- bilayer of H-WSeTe (Se-W-Te from the bottom) in AbA CaC stacking, stacking written from the bottom layer up, anion sites capitalized: r2SCAN+rVV10 (remark: not checked against measurements) energy of the valence band top at K measured from the vacuum level above -4.081 eV, layer 1 character of the valence-band maximum (bottom layer = 1) 99 %, layer 2 character of the valence-band maximum (bottom layer = 1) 1 %, conduction band edge at K with respect to the vacuum level above the slab -3.300 eV, layer-projected weight of the conduction band minimum (CBM) on layer 1 from the bottom 0.00 %, layer-projected weight of the conduction band minimum (CBM) on layer 2 from the bottom 100 %
- bilayer of α-In2Se3-type In2Te3 (fourfold side down) in AbBcA BaAcB stacking, stacking written from the bottom layer up, anion sites capitalized: rev-vdW-DF2 with spin-orbit coupling (remark: not checked against measurements; rough, as the gap is nearly or fully closed; a layer's own planes slip at some shifts, so it may keep its form only by symmetry) absolute Γ-point VBM position (referenced to the vacuum above) -5.487 eV, layer 1 character of the valence-band maximum (bottom layer = 1) 72 %, layer 2 character of the valence-band maximum (bottom layer = 1) 28 %, CBM at Γ vs. vacuum (top surface) -5.471 eV, layer-projected weight of the conduction band minimum (CBM) on layer 1 from the bottom 0.00 %, layer-projected weight of the conduction band minimum (CBM) on layer 2 from the bottom 100 %
- an antiparallel bilayer of GaSe-type AlSe on GaSe in AbbA CbbC stacking, sites lettered from the bottom, anions in capitals, strained to a common lattice: optB86b-vdW (remark: not checked against measurements) VBM relative to the vacuum level above -5.658 eV, E_CBM w.r.t. the vacuum above the top surface -4.071 eV
- PtSSe (S-Pt-Se from the bottom) on GaS bilayer in AbbA BaC stacking, site order bottom to top, uppercase = anion, coherently strained layers: DFT (LDA) (remark: not checked against measurements) VBM relative to the vacuum level above -5.357 eV, E_CBM w.r.t. the vacuum above the top surface -4.292 eV
- bilayer of α-In2Se3-type Al2Te3 (fourfold side down) on α-In2Se3-type Al2Te3 (fourfold side up) in AcBbA BaAcB stacking, stacking written from the bottom layer up, anion sites capitalized: r2SCAN+rVV10 (remark: not checked against measurements) VBM energy at 0.26 of the Γ→M path referenced to the vacuum level above -5.856 eV, layer 1 character of the valence-band maximum (bottom layer = 1) 50 %, layer 2 character of the valence-band maximum (bottom layer = 1) 50 %, CB minimum w.r.t. the vacuum above the top surface (k at 0.91 of Γ→M) -4.812 eV, layer-projected weight of the conduction band minimum (CBM) on layer 1 from the bottom 50 %, layer-projected weight of the conduction band minimum (CBM) on layer 2 from the bottom 50 %
- vdW bilayer of Al₂Se₃ with α-In₂Se₃-type layers stacked AbBcA BaCcB and their four-coordinate sides pointing away from each other, stacking written from the bottom layer up, anion sites capitalized: optB86b-vdW (remark: not checked against measurements) VBM relative to the vacuum level above -4.794 eV, E_CBM w.r.t. the vacuum above the top surface -3.204 eV
- SnSSe (S-Sn-Se from the bottom) on GaSe bilayer in AbbA CaB stacking, site order bottom to top, uppercase = anion, coherently strained layers: optB86b-vdW (remark: not checked against measurements) VBM relative to the vacuum level above -5.634 eV, E_CBM w.r.t. the vacuum above the top surface -5.310 eV
- MoSSe/MoSSe bilayer (AbA BcB, bottom layer S-Mo-Se, top layer Se-Mo-S, both read upward), compressive normal stress of 1 GPa across the layers, letters run bottom to top, capital letters denote anions: rev-vdW-DF2 (remark: not checked against measurements) VBM relative to the vacuum level above -6.043 eV, E_CBM w.r.t. the vacuum above the top surface -4.816 eV
- a 5-layer stack of InSe in AbbA CaaC AbbA BccB CaaC stacking, sites lettered from the bottom, anions in capitals: optB86b-vdW (remark: not checked against measurements) VBM relative to the vacuum level above -5.570 eV, E_CBM w.r.t. the vacuum above the top surface -4.968 eV
- bilayer of GaSe-type GaInS2 (S-In-Ga-S from the bottom) on HfSe2 in AbC AbbA stacking, site order bottom to top, uppercase = anion, coherently strained layers: DFT (LDA) (remark: not checked against measurements) VBM relative to the vacuum level above -5.196 eV, E_CBM w.r.t. the vacuum above the top surface -4.945 eV
- 6-layer stack of WSe₂ in AbA BcB CaC AbA BcB AbA stacking, stacking written from the bottom layer up, anion sites capitalized: rev-vdW-DF2 with spin-orbit coupling (remark: not checked against measurements) absolute Γ-point VBM position (referenced to the vacuum above) -5.021 eV, layer 1 character of the valence-band maximum (bottom layer = 1) 0.00 %, layer 2 character of the valence-band maximum (bottom layer = 1) 2 %, layer 3 character of the valence-band maximum (bottom layer = 1) 10 %, layer 4 character of the valence-band maximum (bottom layer = 1) 34 %, layer 5 character of the valence-band maximum (bottom layer = 1) 44 %
- NbOI₂-type NbOClBr monolayer, Cl/Br bridge-ordered, metals dimerized across Cl, relaxed from a polar initial structure: PBEsol with spin-orbit coupling (remark: not checked against measurements) valence band maximum relative to the vacuum above (at 0.67 of the way from X to S) -5.879 eV, conduction band edge at Y with respect to the vacuum level above the slab -5.100 eV